## Si(100)-(2×1) surface with all dimers doubly occupied by Cl (one per dimer atom), one impact of a neutral 50 eV Ar atom, incident along the normal, on a line that passes 0.51 Å from Cl 1.9 Å above the top and 0.27 Å from Si at the top, slab at 0 K, at the moment of the greatest force on the projectile
RPBE on r2SCAN geometries results
remark: not checked against measurements; one trajectory, not a mean
E_pot − E_pot(slab at rest, projectile at ∞): 22.85 eV